First-principles data

At the hybrid DFT (HSE06) level, the (110) surface of ZnO2 (Pa-3) (8.6 Å film) shows a surface energy of 1.32 J/m².
At the PET-MAD-S 1.6 (machine-learned potential) level, the (100) surface of UBN (Cmcm) (7.1 Å film) shows a surface energy of 2.40 J/m².
According to MACE-MPA-0 (machine-learned potential), the (100) facet of SrCuIn$_3$ (I4mm, no. 107) (4.5 Å film) has a surface energy of 0.60 J/m².
At the EAM (force field) level, the (100) facet of CoPt$_3$Ni$_2$ (C2/m, no. 12) (12.9 Å film) shows a surface energy of 2.36 J/m².
At the SevenNet-0 (machine-learned potential) level, the (100) facet of La$_4$Cu$_2$O (I4/mmm, no. 139) (7.4 Å film) shows a surface energy of 0.49 J/m².
At the TM level, the (100) facet of TiSiO$_4$ (titanium orthosilicate) (P$\bar{4}$2$_1$m, no. 113) (6.6 Å film) (remark: doubtful: it includes the strain energy of another functional's geometry) shows a surface energy of 1.11 J/m².
According to r2SCAN+rVV10, the (100) facet of GaI$_2$ (gallium diiodide) (C2, no. 5) (12.4 Å film) has a surface energy of 0.14 J/m².
At the HISS level, the (100) facet of CoCu$_4$Al$_5$ (C2/m, no. 12) (15.0 Å film) (remark: doubtful: it includes the strain energy of another functional's geometry) shows a surface energy of 1.70 J/m².
According to DFT (PBEsol), the (100) facet of Mg$_3$SSe$_2$ (Immm, no. 71) (7.6 Å film) has a surface energy of 0.81 J/m².
At the hybrid DFT (HSE06) level, the (110) facet of FePt$_5$Zn$_4$ (P4/mmm, no. 123) (6.0 Å film) (remark: doubtful: it includes the strain energy of another functional's geometry) shows a surface energy of 1.70 J/m².
At the PBEsol+D3(BJ) level, the (11$\bar{2}$0) facet of LiBeAs (P6$_3$mc, no. 186) (7.7 Å film) (remark: doubtful: it includes the strain energy of another functional's geometry) shows a surface energy of 1.46 J/m².
According to DFT (r2SCAN), the (001) surface of Ca4Mg (I4/m) (10.0 Å film) has a surface energy of 0.58 J/m².
At the PET-OMat-S (machine-learned potential) level, the (100) surface of LaNiAs2 (P4/nmm) (4.0 Å film) shows a surface energy of 0.73 J/m².
According to MACE-MPA-0 (machine-learned potential), the (110) facet of Sc$_2$NiIn (P4/mmm, no. 123) (6.7 Å film) has a surface energy of 1.03 J/m².
According to DFT (PBEsol), the (001) surface of KGaSe2 (C2/c) (5.4 Å film) has a surface energy of 0.33 J/m².
At the DFT (PBEsol) level, the (100) facet of BaAu$_3$Si (I4mm, no. 107) (4.7 Å film) shows a surface energy of 0.79 J/m².
According to DFT-LDA, the (111) facet of Ni$_2$B (dinickel boride) (Fm$\bar{3}$m, no. 225) (8.3 Å film) (remark: doubtful: it includes the strain energy of another functional's geometry) has a surface energy of 2.25 J/m².
According to optB88-vdW, the (11$\bar{2}$0) facet of NaLi$_2$LaP$_2$ (P$\bar{3}$m1, no. 164) (4.3 Å film) (remark: doubtful: it includes the strain energy of another functional's geometry) has a surface energy of 0.90 J/m².
At the HISS level, the (100) facet of V$_5$Ru$_2$ (C2/m, no. 12) (9.3 Å film) (remark: doubtful: it includes the strain energy of another functional's geometry) shows a surface energy of 3.60 J/m².
At the DFT (PBEsol) level, the (001) facet of Pd$_2$Au$_4$In$_3$ (C2/c, no. 15) (5.1 Å film) shows a surface energy of 0.81 J/m².
At the DFT (PBEsol) level, the (001) facet of ScBN$_2$ (C2/m, no. 12) (14.6 Å film) shows a surface energy of 0.58 J/m².
At the hybrid DFT (HSE06) level, the (101) surface of SrRuGa (P4/nmm) (15.1 Å film) (remark: doubtful: it includes the strain energy of another functional's geometry) shows a surface energy of 1.09 J/m².
At the SevenNet-l3i5 (machine-learned potential) level, the (100) surface of EuPtGe3 (I4mm) (4.4 Å film) shows a surface energy of 0.58 J/m².
At the AM05 level, the (10-10) surface of Ti4Nb3Pt2 (P-3m1) (7.7 Å film) (remark: doubtful: it includes the strain energy of another functional's geometry) shows a surface energy of 2.73 J/m².
According to DFT (r2SCAN), the (110) surface of Cs2SeCl6 (Fm-3m) (3.6 Å film) has a surface energy of 0.14 J/m².
According to MACE-MPA-0 (machine-learned potential), the (110) facet of Ti$_3$Fe$_2$Pd (P4/mmm, no. 123) (10.1 Å film) has a surface energy of 2.04 J/m².
At the PET-MAD-S 1.6 (machine-learned potential) level, the (100) facet of NaPdTl$_2$F$_6$ (I4/mmm, no. 139) (5.9 Å film) shows a surface energy of 0.41 J/m².
At the optB88-vdW level, the (100) facet of TaNb$_2$Si$_2$ (P4/mbm, no. 127) (10.0 Å film) (remark: doubtful: it includes the strain energy of another functional's geometry) shows a surface energy of 2.54 J/m².
According to HISS, the (110) facet of SrAuBiSe$_3$ (P2$_1$/m, no. 11) (10.8 Å film) (remark: doubtful: it includes the strain energy of another functional's geometry) has a surface energy of 0.55 J/m².
At the DFT (PBEsol) level, the (100) facet of Ta$_4$MoC$_4$ (I4/m, no. 87) (13.8 Å film) shows a surface energy of 2.95 J/m².
At the DFT (PBEsol) level, the (010) surface of Au4Cu5Zn (C2/m) (7.7 Å film) shows a surface energy of 1.46 J/m².
At the r2SCAN+rVV10 level, the (100) facet of Co$_2$WSi$_2$ (I4/mmm, no. 139) (5.3 Å film) shows a surface energy of 2.83 J/m².